- LaRh2 contact to ZnO(0001): r²SCAN with HSE06 band edges (remark: this method failed its lab check) electron injection barrier -0.28 eV, hole injection barrier 2.78 eV